Simulation summary

Q: What does PET-OMat-S (machine-learned potential) give for Fe6SnGe (P4/mmm)?
A: The ΔE$_f$ is 0.00 eV atom⁻¹.

Task: estimate the HSE06 result for tetragonal GaInLi$_2$S$_4$ (I$\bar{4}$).
Answer: ΔE$_f$ -1.12 eV atom⁻¹

Q: What does SG4 give for BaRhIrGa2 (I-4m2)?
A: The ΔE$_f$ is -0.53 eV atom⁻¹.

Q: What does PBEsol give for In2Ga2AsSb3 (Pm)?
A: The ΔE$_f$ is -0.09 eV atom⁻¹.

Task: estimate the optPBE-vdW result for monoclinic Sn$_3$Sc$_2$LuO$_6$ (C2/m).
Answer: ΔE$_f$ -2.64 eV atom⁻¹

Task: estimate the LDA result for tetragonal Pt$_3$YB (P4mm).
Answer: ΔE$_f$ -0.95 eV atom⁻¹

Q: What does LAK give for CrCdInF6 (P312) (remark: doubtful: it includes the strain energy of another functional's geometry)?
A: The ΔE$_f$ is -2.76 eV atom⁻¹.

Task: estimate the PBEsol result for hexagonal Ti$_6$Se$_5$O (P$\bar{6}$2m).
Answer: ΔE$_f$ -1.32 eV atom⁻¹

Q: What does PBEsol give for orthorhombic Pt$_2$CuRu$_3$Zr$_3$Sc$_3$ (Imm2)?
A: The ΔE$_f$ is -0.70 eV atom⁻¹.

Task: estimate the r²SCAN result for tetragonal MgSrS$_2$ (P4/mmm).
Answer: ΔE$_f$ -1.89 eV atom⁻¹

Task: estimate the PBEsol result for tetragonal Zn$_5$Ni$_4$Ir (P4/mmm).
Answer: ΔE$_f$ -0.24 eV atom⁻¹

Q: What does LDA give for rhombohedral AlTa$_2$C (R$\bar{3}$m)?
A: The ΔE$_f$ is -0.47 eV atom⁻¹.

Task: estimate the PBEsol result for trigonal dizirconium carbide (Zr$_2$C) (P$\bar{3}$m1).
Answer: ΔE$_f$ -0.65 eV atom⁻¹

Q: What does r2SCAN+D3(BJ) give for orthorhombic AgBC$_4$P$_2$N$_2$ (Cmm2)?
A: The ΔE$_f$ is 0.61 eV atom⁻¹.

Task: estimate the HSE06 result for Hf2TaTiN2 (Amm2) (remark: doubtful: it includes the strain energy of another functional's geometry).
Answer: ΔE$_f$ -1.22 eV atom⁻¹

Q: What does vdW-DF3-opt2 give for orthorhombic Al$_4$N$_3$Sb (Pmm2) (remark: doubtful: it includes the strain energy of another functional's geometry)?
A: The ΔE$_f$ is -0.91 eV atom⁻¹.

Q: What does HSE06 give for orthorhombic Zn$_5$Rh$_3$ (Cmmm) (remark: doubtful: it includes the strain energy of another functional's geometry)?
A: The ΔE$_f$ is -0.52 eV atom⁻¹.

Task: estimate the HSE06 result for tetragonal SnNiCa (P4/nmm).
Answer: ΔE$_f$ -0.48 eV atom⁻¹

Task: estimate the MACE-MPA-0 (machine-learned potential) result for triclinic HgPb$_2$SeTe$_2$ (P1).
Answer: ΔE$_f$ -0.33 eV atom⁻¹

Q: What does r²SCAN give for cubic ErBa$_2$PO$_6$ (Fm$\bar{3}$m) (remark: doubtful: the cells may be in different spin or electronic states, so their differences needn't come from the stated change)?
A: The ΔE$_f$ is -2.96 eV atom⁻¹.

Q: What does PET-MAD-S 1.6 (machine-learned potential) give for monoclinic Rh$_2$Ru$_4$WTa (C2/m)?
A: The ΔE$_f$ is -0.22 eV atom⁻¹.

Q: What does PBEsol give for tetragonal GaTiMg$_2$ (P4/mmm)?
A: The ΔE$_f$ is -0.15 eV atom⁻¹.

Q: What does PBEsol give for monoclinic Hf4NbWAl6 (C2/m)?
A: The ΔE$_f$ is -0.28 eV atom⁻¹.

Q: What does r2SCAN+rVV10 give for Mg2NbPd3 (P4/mmm) (remark: doubtful: it includes the strain energy of another functional's geometry)?
A: The ΔE$_f$ is -0.56 eV atom⁻¹.

Task: estimate the PET-OMat-S (machine-learned potential) result for rhombohedral WNb$_4$ (R$\bar{3}$m).
Answer: ΔE$_f$ -0.01 eV atom⁻¹

Q: What does HSE06 give for cubic RhRuZrAg (F$\bar{4}$3m)?
A: The ΔE$_f$ is -0.22 eV atom⁻¹.

Task: estimate the r²SCAN result for hexagonal InCu$_5$ (P$\bar{6}$m2).
Answer: ΔE$_f$ 0.22 eV atom⁻¹

Q: What does r²SCAN give for triclinic Hg$_2$SiGePAs$_3$ (P1)?
A: The ΔE$_f$ is -0.03 eV atom⁻¹.

Q: What does SCAN give for CuAlSTe (I212121) (remark: doubtful: it includes the strain energy of another functional's geometry)?
A: The ΔE$_f$ is -0.61 eV atom⁻¹.

Task: estimate the rVV10 result for tetragonal CoMnSe$_2$ (P$\bar{4}$m2) (remark: doubtful).
Answer: ΔE$_f$ -0.27 eV atom⁻¹

Task: estimate the vdW-DF-C09 result for monoclinic Al$_2$Ga$_2$Te$_3$Se$_3$ (Cm).
Answer: ΔE$_f$ -0.54 eV atom⁻¹

Task: estimate the r²SCAN result for BeCuAgGeS4 (I-4).
Answer: ΔE$_f$ -0.54 eV atom⁻¹